Simulation summary

tetragonal Co4Ga3Ge (space group #123), -0.5% [110] uniaxial strain
functional: r2SCAN
net magnetic moment: 0.3 μB/atom

monoclinic CdIn2Te2Se2 (space group #5)
functional: PBEsol
remark: doubtful
mean electronic relative permittivity: 9.466
long-wavelength refractive index (mean over directions): 3.077

cubic Cu3In (space group #221)
functional: SG4
density of states within about 0.2 eV of the Fermi level: 0.292 states/eV per atom
mean Fermi velocity: 11.26 10⁵ m/s
Drude plasma energy (mean over directions): 8.805 eV
resistivity times mean free path, ρλ (mean over directions): 7.596 10⁻¹⁶ Ω m²

monoclinic BaSrN6Cl2 (space group #6)
functional: SevenNet-0 (machine-learned potential)
volume: 19 Å³/atom

cubic SrAlF6 (space group #225), with the lattice vectors of CaAlF6
functional: HSEsol
remark: without LO-TO splitting
highest zone-center phonon frequency: 709 cm-1

tetragonal LaNiP (space group #109), with the lattice vectors of LaNiAs
functional: LDA
density of states within about 0.2 eV of the Fermi level: 0.515 states/eV per atom

orthorhombic Li4Mg2Cd2Bi3Sb (space group #42)
functional: PET-MAD-S 1.6 (machine-learned potential)
bulk modulus: 37 GPa

tetragonal LaNb2Ru3 (space group #123)
functional: r2SCAN
volume: 18 Å³/atom